Computed values

ordered Ba0.5Sr0.5Cu2B2O6 (space group I422, tetragonal) by MACE-MPA-0 (machine-learned potential) (remark: not the ground state) => volume per atom 13.8 Å³/atom